Simulation summary

Calculations on the formation of MoO2(NH)Cl2* and H* from MoO2(NH2)Cl2* on the Mo/N-terminated β-Mo2N(001) slab with harmonic transition-state theory on optB88-vdW//rev-vdW-DF2 (remark: the same calculation in rev-vdW-DF2 missed its lab check on barriers) yield a log10(k1/s⁻¹), forward step, T = 200 °C of -2.0, a log10(k1/s⁻¹), forward step, T = 300 °C of 0.7, a log10(k1/s⁻¹), forward step, T = 400 °C of 2.7 and a base-10 logarithm of the per-site reverse rate constant in s⁻¹ at 300 °C and unit coverages of 2.7.
With harmonic transition-state theory on RPBE//rev-vdW-DF2, we obtain for the dissociation of adsorbed RhH(PF3)2 into adsorbed Rh(PF3)2 and H on Rh(111) (remark: a bond is so stretched that an adsorbate may be little more than its pieces; a ligand is bound by another atom than usual) a log10(k1/s⁻¹), forward step, T = 200 °C of 13.0, a log10(k1/s⁻¹), forward step, T = 300 °C of 13.1 and a log10(k1/s⁻¹), forward step, T = 400 °C of 13.1.
Calculations on the reaction CH2OH* → CH2* + OH* on Al/Rh-terminated RhAl(110) with harmonic transition-state theory on r2SCAN+rVV10//rev-vdW-DF2 (remark: the same calculation in rev-vdW-DF2 missed its lab check on barriers) yield a log10(k1/s⁻¹), forward step, T = 200 °C of 8.2, a log10(k1/s⁻¹), forward step, T = 300 °C of 9.0, a log10(k1/s⁻¹), forward step, T = 400 °C of 9.7 and a base-10 logarithm of the per-site reverse rate constant in s⁻¹ at 300 °C and unit coverages of 4.0.
Calculations on SiClN(CH3)2(a) → N(CH3)2(a) + SiCl(a) on the Si-terminated (111) surface of TiSi2 with the C54 structure with harmonic transition-state theory on RPBE//rev-vdW-DF2 yield a log10(k1/s⁻¹), forward step, T = 200 °C of 6.5, a log10(k1/s⁻¹), forward step, T = 300 °C of 7.6 and a log10(k1/s⁻¹), forward step, T = 400 °C of 8.3.
With harmonic transition-state theory on rev-vdW-DF2, we obtain for the Mo(PF3)* ⟶ Mo* + PF3* dissociation on the Si-terminated (112) facet of MoSi2 (tetragonal phase) (remark: this method missed its lab check on barriers) a log10(k1/s⁻¹), forward step, T = 200 °C of -0.5, a log10(k1/s⁻¹), forward step, T = 300 °C of 1.9, a log10(k1/s⁻¹), forward step, T = 400 °C of 3.6 and a base-10 logarithm of the per-site reverse rate constant in s⁻¹ at 300 °C and unit coverages of 13.1.
Calculations on the reaction cyclo[CH2CHCHCHCHCH]* → C6H6* + H* on Si-terminated tetragonal WSi2(112) with harmonic transition-state theory on RPBE//rev-vdW-DF2 yield a log10(k1/s⁻¹), forward step, T = 200 °C of 8.7, a log10(k1/s⁻¹), forward step, T = 300 °C of 9.8, a log10(k1/s⁻¹), forward step, T = 400 °C of 10.5 and a base-10 logarithm of the per-site reverse rate constant in s⁻¹ at 300 °C and unit coverages of 5.6.
With harmonic transition-state theory on rev-vdW-DF2, we obtain for the elementary step CH2CHCH* + O* → CHCHCH* + OH* on Mo(110) (remark: this method missed its lab check on barriers) a lg(kf/s⁻¹) at 200 °C, site-normalised, unit coverages of -0.1, a lg(kf/s⁻¹) at 300 °C, site-normalised, unit coverages of 2.2, a lg(kf/s⁻¹) at 400 °C, site-normalised, unit coverages of 3.8 and a base-10 logarithm of the per-site reverse rate constant in s⁻¹ at 300 °C and unit coverages of 7.5.
With harmonic transition-state theory on r2SCAN+rVV10//rev-vdW-DF2, we obtain for formation of cyclo[C(CHCH2)CHCHCHCHCH]* and H* from cyclo[C(CHCH3)CHCHCHCHCH]* on the Ru(0001) facet (remark: the same calculation in rev-vdW-DF2 missed its lab check on barriers) a log10(k1/s⁻¹), forward step, T = 200 °C of 7.9, a log10(k1/s⁻¹), forward step, T = 300 °C of 8.8, a log10(k1/s⁻¹), forward step, T = 400 °C of 9.5 and a base-10 logarithm of the per-site reverse rate constant in s⁻¹ at 300 °C and unit coverages of 3.9.
With harmonic transition-state theory on optB88-vdW//rev-vdW-DF2, we obtain for the reaction cyclo[CCCHCHCH]* → CCHCHCHC* on Si-terminated Mo3Si(110) (remark: the same calculation in rev-vdW-DF2 missed its lab check on barriers) a log10(k1/s⁻¹), forward step, T = 200 °C of 2.4, a log10(k1/s⁻¹), forward step, T = 300 °C of 4.3, a log10(k1/s⁻¹), forward step, T = 400 °C of 5.6 and a log10 of the reverse rate coefficient in s⁻¹ at 300 °C of 5.7.
With harmonic transition-state theory on optB88-vdW//rev-vdW-DF2, we obtain for bromine transfer from adsorbed CH3Br to the Si-terminated TiSi(210) surface (b < c < a setting) to form adsorbed CH3 (remark: the same calculation in rev-vdW-DF2 missed its lab check on barriers) a log10(k1/s⁻¹), forward step, T = 200 °C of 5.3, a log10(k1/s⁻¹), forward step, T = 300 °C of 6.6, a log10(k1/s⁻¹), forward step, T = 400 °C of 7.5, a base-10 logarithm of the per-site reverse rate constant in s⁻¹ at 300 °C and unit coverages of -2.6 and a log10 of the reactive sticking probability at 300 °C of -1.7.
Calculations on the elementary step SiO* → O* + Si* on the (100) surface of CoSi terminated by both Co and Si with harmonic transition-state theory on r2SCAN+rVV10//rev-vdW-DF2 (remark: the same calculation in rev-vdW-DF2 missed its lab check on barriers; the energy of spin polarization is rev-vdW-DF2's; the slab's lower magnetic state isn't used) yield a log10(k1/s⁻¹), forward step, T = 200 °C of 5.7, a log10(k1/s⁻¹), forward step, T = 300 °C of 6.9, a log10(k1/s⁻¹), forward step, T = 400 °C of 7.8, a base-10 logarithm of the per-site reverse rate constant in s⁻¹ at 300 °C and unit coverages of 11.8 and a log10 of the reactive sticking probability at 300 °C of 0.0.
With harmonic transition-state theory on optB88-vdW//rev-vdW-DF2, we obtain for TiI4* + AlI2* -> AlI3* + TiI3* on γ-TiAl(110) with Al termination (remark: the same calculation in rev-vdW-DF2 missed its lab check on barriers; an adsorbed state has a lower form, perhaps behind a barrier; the path may rise further; a lower minimum lies just before the saddle; only an estimate, as no saddle converged; a reactant or product has no intact minimum; further bonds break past the saddle) a lg(kf/s⁻¹) at 200 °C, site-normalised, unit coverages of 12.4, a lg(kf/s⁻¹) at 300 °C, site-normalised, unit coverages of 12.4 and a lg(kf/s⁻¹) at 400 °C, site-normalised, unit coverages of 12.4.